Q: What does r²SCAN give for CHfNNb (P3m1, no. 156)?
A: The calculated band gap is 0.00 eV.

Task: estimate the rigid-ion Morse (force field) result for ordered Ca0.5Sr0.5SnO3 (I-42m, no. 121).
Answer: cell volume per atom 12.9 Å3/atom

Task: estimate the LDA result for CuAu-type CuInTe2.
Answer: E_form -0.23 eV atom⁻¹
In experiments on CuInTe2 (I-42d), the formation enthalpy is -107.1 kJ/mol.

Task: estimate the GFN1-xTB (tight binding) result for CGe2Si (P-6m2, no. 187) (0.5 GPa).
Answer: cell volume per atom 24.5 Å3/atom

Q: What does EAM (force field) give for Al7Ni (C2/m, no. 12)?
A: The bulk modulus B_0 is 88 GPa.

Q: What does mBJ give for HfO9Pb3Ti2 (Cmmm, no. 65)?
A: The calculated minimum direct band gap is 2.889 eV.

Task: estimate the GGA-PBE result for AuIn2 (R3m).
Answer: E_form -0.10 eV atom⁻¹
Experimentally, AuIn2 (Fm-3m) has a formation enthalpy of -18 kcal/mol (298.15 K).

Task: estimate the GGA-PBE result for Fe3CoPd4Ni4 (Pmm2) (+1.6% biaxial strain in the (001) plane).
Answer: calculated band gap 0.00 eV

Q: What does LAK give for CoCuPd (P-3m1, no. 164) (+0.75% equibiaxial strain in (0001))?
A: The average DOS within approximately ±0.2 eV of the Fermi level is 0.664 states/eV per atom, the spin polarisation in the vicinity of the Fermi level is -58.70 % and the maximum atom-resolved spin moment is 2.106 μB.

Task: estimate the LAK result for Nb2P3Ta (I4/mmm, no. 139) (12 GPa).
Answer: average DOS within approximately ±0.2 eV of the Fermi level 0.641 states/eV per atom

Task: estimate the GGA-PBE result for ordered Ta1.5Nb0.5Se5 (Pmm2, no. 25).
Answer: average DOS within approximately ±0.4 eV of the Fermi level 0.456 states/eV per atom

Q: What does r²SCAN give for ordered Sn0.4Ge0.6S0.2Se0.8 (Cm, no. 8) (under biaxial strain of +1% in the (001) plane, other dimensions fixed)?
A: The calculated minimum direct band gap is 0.299 eV.